Computed values

crystal	space group	case	method	remark	result
KBaSb	F-43m	-	DFT-HSE06	doubtful	hole mass (harmonic mean over directions) 1.101 m_e
Li4Sr2AsPH2	Amm2, orthorhombic	-	DFT-PBEsol	-	hole mass (harmonic mean over directions) 0.389 m_e; shear modulus (Hill average) 32.06 GPa; Young's modulus (Hill average) 76.45 GPa; highest zone-centre vibration of the computed cell 1042 cm⁻¹; energy of mixing from Li2SrAsH and Li2SrPH in the Cmcm structure 1.448 meV/atom; Poisson's ratio (Hill average) 0.192
TiSi3O8	P3m1, trigonal	-	DFT-r2SCAN	-	hole mass (harmonic mean over directions) 1.483 m_e
ordered Ba0.5Ca0.5PbSn2O6	P4/mmm, tetragonal	-	DFT-r2SCAN	doubtful	hole mass (harmonic mean over directions) 1.363 m_e
Ba2YInAg2S2Se4	C2/m, monoclinic	-	rSCAN	-	hole mass (harmonic mean over directions) 0.528 m_e
RbKMgH4	I4mm, tetragonal	-	PBEsol+D3(BJ)	doubtful	hole mass (harmonic mean over directions) 1.419 m_e
RhTeBr	C2/m, monoclinic	sheet, 2-layer	TASK	-	hole mass (harmonic mean over directions) 2.939 m_e
SnPbGeBr6	P312, trigonal	-	r²SCAN+rVV10	-	hole mass (harmonic mean over directions) 0.902 m_e; shear modulus (Hill average) 7.44 GPa; Young's modulus (Hill average) 19.49 GPa; energy of mixing from Pb2GeBr6 and Sn2GeBr6 in the P-31m structure 0.163 meV/atom; Poisson's ratio (Hill average) 0.309
ordered Zn0.25Cd0.5Hg0.25Te	P-42m, tetragonal	-	DFT-PBEsol	-	hole mass (harmonic mean over directions) 0.093 m_e; energy of mixing from ZnHg3Te4 and ZnCd3Te4 in the P-43m structure 1.411 meV/atom
Na3Cu3P2Se4S4	P1, triclinic	-	DFT-PBEsol	-	hole mass (harmonic mean over directions) 0.976 m_e; energy of mixing from Na3Cu3P2S8 and Na3Cu3P2Se8 in the P1 structure 0.849 meV/atom
Cs2ThI2Br4	I4/mmm, tetragonal	-	DFT-r2SCAN	doubtful	hole mass (harmonic mean over directions) 1.293 m_e
Ag2SiSTe2	Cmc21, orthorhombic	-	mBEEF	-	hole mass (harmonic mean over directions) 0.759 m_e
Ag2In2GeO6	C2/m, monoclinic	-	WC	-	hole mass (harmonic mean over directions) 1.501 m_e
Li2PdI6	P-31m, trigonal	-	rev-vdW-DF2	doubtful	hole mass (harmonic mean over directions) 0.704 m_e
PbSnSSe	P21/m, monoclinic	-	TPSS	doubtful	hole mass (harmonic mean over directions) 0.149 m_e
ZrTeSe4	C2/m, monoclinic	sheet, 2-layer	rVV10	-	hole mass (harmonic mean over directions) 0.199 m_e
Nb2CoIrPb2	P-4m2, tetragonal	-	DFT-HSE06	-	hole mass (harmonic mean over directions) 0.431 m_e; shear modulus (Hill average) 65.10 GPa; Young's modulus (Hill average) 173.2 GPa; energy of mixing from NbIrPb and NbCoPb in the F-43m structure 15.71 meV/atom; Poisson's ratio (Hill average) 0.330; longitudinal speed of sound in a polycrystal 4.573 km/s
BiSb3O2S4	Cm, monoclinic	-	DFT-r2SCAN	doubtful	hole mass (harmonic mean over directions) 1.023 m_e
ordered AgInS0.5TeSe0.5	C2, monoclinic	-	TM	doubtful: this method may have relaxed the cell to another structure than the given one	hole mass (harmonic mean over directions) 0.236 m_e; energy of mixing from Ag2In2STe3 and Ag2In2SSe3 in the C2 structure 5.333 meV/atom
ordered GaSe0.75S0.25	C2/m, monoclinic	sheet, 1L	r²SCAN+rVV10	doubtful	hole mass (harmonic mean over directions) 3.072 m_e
Al5P2Sb3	Imm2	-	DFT-PBEsol	-	hole mass (harmonic mean over directions) 0.290 m_e; shear modulus (Hill average) 34.32 GPa; Young's modulus (Hill average) 87.29 GPa; Poisson's ratio (Hill average) 0.272; Vickers hardness (empirical estimate) 5.183 GPa
Ag2GeS2Se	Cmc21, orthorhombic	-	WC	-	hole mass (harmonic mean over directions) 0.812 m_e
NiRe2O8 (nickel perrhenate)	P-3m1, trigonal	sheet, 2-layer	r²SCAN+rVV10	-	hole mass (harmonic mean over directions) 2.605 m_e; largest spin moment on one atom 1.708 μB
orthorhombic SiP2	Pnma	sheet, 1 layer	rVV10	-	hole mass (harmonic mean over directions) 1.650 m_e
Li4Ge2S3O3	P1, triclinic	-	DFT-r2SCAN	-	hole mass (harmonic mean over directions) 0.822 m_e; energy of mixing from Li2GeO3 and Li2GeS3 in the Imm2 structure 147.8 meV/atom
ScInSi2O7	Imma	-	DFT-PBEsol	-	hole mass (harmonic mean over directions) 1.101 m_e; shear modulus (Hill average) 127.4 GPa; Young's modulus (Hill average) 327.0 GPa; highest zone-centre vibration of the computed cell 849.4 cm⁻¹; Poisson's ratio (Hill average) 0.283; longitudinal speed of sound in a polycrystal 8.934 km/s
Cs2PdH2	Pnnm	-	optB88-vdW	-	hole mass (harmonic mean over directions) 0.836 m_e
Pb2CdSSe2	Imm2, orthorhombic	-	r²SCAN+SOC	doubtful	hole mass (harmonic mean over directions) 0.302 m_e
Cs2Se3	Cmc21	-	mBJ	-	hole mass (harmonic mean over directions) 3.625 m_e
BaSbO3	C2/m	-	DFT (LDA)	doubtful	hole mass (harmonic mean over directions) 0.625 m_e
Hf3SiO8	Immm, orthorhombic	-	DFT-r2SCAN	-	hole mass (harmonic mean over directions) 1.714 m_e; shear modulus (Hill average) 114.5 GPa; Young's modulus (Hill average) 296.3 GPa; Poisson's ratio (Hill average) 0.294; longitudinal speed of sound in a polycrystal 6.778 km/s; transverse speed of sound in a polycrystal 3.658 km/s
Gd2ZrO5	Cmcm	-	r²SCAN+SOC	-	hole mass (harmonic mean over directions) 1.624 m_e; largest spin moment on one atom 6.728 μB; largest orbital moment on one atom, in size 0.005 μB